First-principles data

We ran r2SCAN+D3(BJ)-ATM on a Sb dopant on a Te site (site 2 of 2) in Cd2Zn3S3Te2 (R3m, no. 160) (1 out of 8) and found that its substitution energy is 1.5 eV. When a H dopant on a F site in Cs3AlF6 (Fm-3m, no. 225) (1 out of 24) is calculated with r2SCAN+D3(BJ), the substitution energy is 5.2 eV. We ran DFT (PBEsol) on C substituting for N in V3GeN (Cmcm) (1 in 6) and found that its substitution energy is 1.4 eV. When a Cl dopant on a C site (next to 6 Hf) in Hf3TaC4 (R-3m, no. 166) (1 out of 16) is calculated with optB86b-vdW (remark: doubtful: it includes the strain energy of another functional's geometry), the substitution energy is 1.3 eV. When an As dopant on a Se site (next to 1 Mo and 2 Ta) in a sheet of TaMoSe4 (1 out of 24) is calculated with r2SCAN meta-GGA (remark: doubtful: it includes the strain energy of another functional's geometry), the substitution energy is 1.7 eV. When a P dopant on a Cl site in ZrCl3 (P6_3/mcm, no. 193) (1 out of 18) is calculated with PET-OMat-S (machine-learned potential) (remark: doubtful: it includes the strain energy of another functional's geometry), the substitution energy is 2.4 eV. We ran PET-OMAD-S (machine-learned potential) on a B dopant on a N site in CaN2 (I4/mmm, no. 139) (1 out of 16) and found that its substitution energy is 0.5 eV. When a Ge dopant on an Al site (site 3 of 4) in InAl4P3As2 (Imm2, no. 44) (1 out of 12) is calculated with DFT (PBEsol), the substitution energy is 1.8 eV. When a S dopant on a P site (site 3 of 6) in Ga5BP6 (P3m1, no. 156) (1 out of 18) is calculated with SevenNet-l3i5 (machine-learned potential), the substitution energy is -0.3 eV. When a Ga dopant on an Al site in Sc2InAl2N5 (R-3m, no. 166) (1 out of 8) is calculated with DFT (PBE), the substitution energy is 2.2 eV. We ran r2SCAN meta-GGA on a Ga dopant on an Al site (next to 8 Al and 4 Cu) in CuAl3 (C2/m, no. 12) (1 out of 27) (remark: doubtful: it includes the strain energy of another functional's geometry) and found that its substitution energy is 0.1 eV. When Si substituting for P in Ga3NPAs (P3m1) (1 in 4) is calculated with DFT-LDA, the substitution energy is 1.6 eV.